Simulation summary

At the PBEsol+DMFT level, Mo2AsP (Pmm2, No. 25) shows a largest lasting magnetic moment of any d shell in the paramagnetic regime of 0.097 μB, a max. instantaneous d moment of 1.750 μB and a quasiparticle mass enhancement factor m*/m_b of 1.120.
According to PBEsol+DMFT, niobium (Nb) has a largest lasting magnetic moment of any d shell in the paramagnetic regime of 0.164 μB, a max. instantaneous d moment of 1.746 μB and a quasiparticle mass enhancement factor m*/m_b of 1.126.
At the PBEsol+DMFT level, NaAgMnTe2 (Cm, No. 8) (under 1.5 GPa pressure) shows a largest lasting magnetic moment of any d shell in the paramagnetic regime of 4.799 μB and a max. instantaneous d moment of 4.820 μB.
At the PBEsol+DMFT level, Ta2RuCo3 (R-3m, No. 166) shows a largest lasting magnetic moment of any d shell in the paramagnetic regime of 0.294 μB, a max. instantaneous d moment of 1.518 μB and a quasiparticle mass enhancement factor m*/m_b of 1.350.
At the PBEsol+DMFT level, MnFe5Co6 (Cmmm) shows a largest lasting magnetic moment of any d shell in the paramagnetic regime of 1.528 μB, a max. instantaneous d moment of 2.371 μB and a quasiparticle mass enhancement factor m*/m_b of 2.631.
At the PBEsol+DMFT level, V9Se8 (P1, No. 1) shows a largest lasting magnetic moment of any d shell in the paramagnetic regime of 0.549 μB, a max. instantaneous d moment of 2.000 μB and a quasiparticle mass enhancement factor m*/m_b of 1.483.
At the PBEsol+DMFT level, Co2CuIn2 (I4/mmm, No. 139) (-1.2% strain applied along the [100] axis) shows a largest lasting magnetic moment of any d shell in the paramagnetic regime of 0.986 μB, a max. instantaneous d moment of 1.611 μB and a quasiparticle mass enhancement factor m*/m_b of 3.083.
At the PBEsol+DMFT level, V4WC4N (R-3m, No. 166) shows a largest lasting magnetic moment of any d shell in the paramagnetic regime of 0.223 μB, a max. instantaneous d moment of 1.762 μB and a quasiparticle mass enhancement factor m*/m_b of 1.229.
At the PBEsol+DMFT level, V10FeCo (I4/mmm, No. 139) shows a largest lasting magnetic moment of any d shell in the paramagnetic regime of 0.317 μB, a max. instantaneous d moment of 1.917 μB and a quasiparticle mass enhancement factor m*/m_b of 1.361.
According to PBEsol+DMFT, CrTaN2 (Cm, No. 8) has a largest lasting magnetic moment of any d shell in the paramagnetic regime of 2.610 μB and a max. instantaneous d moment of 2.886 μB.
According to PBEsol+DMFT, Mn2NiAl2B2 (Cmmm) has a largest lasting magnetic moment of any d shell in the paramagnetic regime of 0.378 μB, a max. instantaneous d moment of 1.869 μB and a quasiparticle mass enhancement factor m*/m_b of 1.480.
At the PBEsol+DMFT level, Mn3CuAl4 (Pmmm, No. 47) shows a largest lasting magnetic moment of any d shell in the paramagnetic regime of 1.988 μB, a max. instantaneous d moment of 2.570 μB and a quasiparticle mass enhancement factor m*/m_b of 3.668.
According to PBEsol+DMFT, Cr3PtAu4 (P2/m, No. 10) has a largest lasting magnetic moment of any d shell in the paramagnetic regime of 4.333 μB and a max. instantaneous d moment of 4.417 μB.
At the PBEsol+DMFT level, HfCoIn5 (P4/mmm, No. 123) shows a largest lasting magnetic moment of any d shell in the paramagnetic regime of 0.127 μB, a max. instantaneous d moment of 1.367 μB and a quasiparticle mass enhancement factor m*/m_b of 1.160.
At the PBEsol+DMFT level, Co2InAg3Al4 (Amm2) shows a largest lasting magnetic moment of any d shell in the paramagnetic regime of 0.268 μB, a max. instantaneous d moment of 1.319 μB and a quasiparticle mass enhancement factor m*/m_b of 1.380.
According to PBEsol+DMFT, VW3Se7Te (P3m1) has a largest lasting magnetic moment of any d shell in the paramagnetic regime of 0.678 μB, a max. instantaneous d moment of 1.945 μB and a quasiparticle mass enhancement factor m*/m_b of 1.631.